DFT results

* Ge-doped anatase TiO₂ (5 Ge replacing Ti per 8 f.u.), single stress-free SQS cell, P2: DFT (PBEsol) (remark: not checked against measurements) lowest zone-center optical phonon frequency of the 24-atom cell without LO-TO splitting 80 cm⁻¹, Gamma-point frequency of the top optical branch (24-atom cell, nonanalytic term omitted) 812 cm⁻¹